crystal	symmetry	case	theory	remark	theoretical smallest direct gap [eV]
Sr₄Au₄As₃P	Imm2, No. 44	-1% equibiaxial strain in (001)	PBEsol+D3(BJ)	doubtful: the gap is so narrow that the bands may be crossed or inverted	0.171
AgGaCl₃Br	P1, No. 1	-	HSE06	-	4.740